In_{Mg} (site 1 of 3) in SrMg₆Ga₂ [P4/mmm] (1 out of 24) was studied in r2SCAN meta-GGA, where its density of states within about 0.4 eV of the Fermi energy equals 0.359 states/eV per atom.